First-principles data

Crystal, Space group, Case, Method, Theoretical energy band gap [eV]
triclinic Al₄Se₄BrClI₂, P1, fixed Al₄Te₄BrClI₂ cell, SCAN0, 3.7
CaPdAuZn, R3m, -, SOGGA, 0.0